Simulation summary

Dy3InN (Pm-3m) | r²SCAN | theoretical density 9.30 g/cm3 | electronic DOS g(E_F) 0.37 per eV per atom
MnPtGe (P-62m) | r²SCAN | theoretical density 11.43 g/cm3 | energy above the lowest-energy combination of other phases 43 meV per atom | cohesive energy per atom 4.73 eV atom⁻¹ | electronic DOS g(E_F) 0.37 per eV per atom